La<sub>2</sub>Rh<sub>2</sub>Ag in No. 10 was studied in DFT-PBEsol, where its mean density of states in a window of roughly ±0.4 eV centred on E<sub>F</sub> equals 0.632 states/eV per atom and its ω<sub>max</sub>(Γ) of the simulation cell equals 175.1 cm-1.

Within DFT (LDA), CaNi<sub>4</sub>O<sub>8</sub> in No. 166 (uniaxial strain ∥ [0001]: -1.5%, transverse dimensions constant) is found to have a mean density of states in a window of roughly ±0.4 eV centred on E<sub>F</sub> of 0.551 states/eV per atom, a spin polarization near the Fermi level of 26.08 % and a highest spin moment of any atom of 1.228 μ_B.

Sb<sub>4</sub>Al<sub>4</sub>NAs<sub>7</sub> in No. 160 was studied in N12, where its mean density of states in a window of roughly ±0.4 eV centred on E<sub>F</sub> equals 0.335 states/eV per atom.

Within SG4, La<sub>2</sub>ScRhZn<sub>2</sub> in No. 139 is found to have a mean density of states in a window of roughly ±0.4 eV centred on E<sub>F</sub> of 0.868 states/eV per atom.

Within DFT-HSE06, ZrCuSn in No. 187 is found to have a mean density of states in a window of roughly ±0.4 eV centred on E<sub>F</sub> of 0.312 states/eV per atom, a Hill shear modulus of 68.39 GPa, an E<sub>VRH</sub> of 171.4 GPa, an elastic constant C<sub>11</sub> of 214.8 GPa, an elastic constant C<sub>12</sub> of 81.39 GPa and an elastic constant C<sub>13</sub> of 71.52 GPa.

L10 AuPd in P4/mmm was studied in HSE12s, where its mean density of states in a window of roughly ±0.4 eV centred on E<sub>F</sub> equals 0.448 states/eV per atom.

Within WC, Ga<sub>2</sub>Sb in No. 194 is found to have a mean density of states in a window of roughly ±0.4 eV centred on E<sub>F</sub> of 0.367 states/eV per atom.

Within DFT-r2SCAN, CoNi5Al2 in I4/mmm is found to have a mean density of states in a window of roughly ±0.4 eV centred on E<sub>F</sub> of 0.673 states/eV per atom, a spin polarization near the Fermi level of -59.43 %, an ω<sub>max</sub>(Γ) of the simulation cell of 367.8 cm-1, a highest spin moment of any atom of 1.689 μ_B and an E<sub>mix</sub> (ref. Ni<sub>3</sub>Al and Co<sub>3</sub>Al, both Pm-3m) of 18.62 meV atom⁻¹.

Within DFT (LDA), Ta<sub>3</sub>VNb<sub>2</sub>Ru<sub>2</sub> in No. 69 is found to have a mean density of states in a window of roughly ±0.4 eV centred on E<sub>F</sub> of 0.639 states/eV per atom.

Within HISS, ZrNiB<sub>4</sub> in No. 65 is found to have a mean density of states in a window of roughly ±0.4 eV centred on E<sub>F</sub> of 0.216 states/eV per atom.

Zr<sub>2</sub>HfNbSe<sub>8</sub> in No. 12 (+2% (100) biaxial strain) was studied in optPBE-vdW, where its mean density of states in a window of roughly ±0.4 eV centred on E<sub>F</sub> equals 0.379 states/eV per atom, its strain-induced change in total energy equals 4.256 meV atom⁻¹ and its average in-plane stress (tensile positive) equals 1.336 GPa.

Within DFT-r2SCAN, Y<sub>3</sub>AgAuIn in No. 139 is found to have a mean density of states in a window of roughly ±0.4 eV centred on E<sub>F</sub> of 0.639 states/eV per atom, an ω<sub>max</sub>(Γ) of the simulation cell of 174.1 cm-1 and an E<sub>mix</sub> (ref. Y<sub>3</sub>Ag<sub>2</sub>In and Y<sub>3</sub>Au<sub>2</sub>In, both P4/mmm) of -3.309 meV atom⁻¹.